DFT results

LDA run on yttrium niobate [#13] (remark: doubtful: it includes the strain energy of another functional's geometry) finished: formation enthalpy = -3.64 eV/atom
PET-OMAD-S+D3(BJ) (machine-learned potential) run on As1 Cd2 I1 [#156], 2D slab, 1 layer finished: formation enthalpy = -0.12 eV/atom
MACE-MPA-0 (machine-learned potential) run on Nb1 W4 [#69] finished: formation enthalpy = -0.04 eV/atom
RPBE run on TaNbC2 [P4/mmm] (remark: doubtful: it includes the strain energy of another functional's geometry) finished: formation enthalpy = -0.64 eV/atom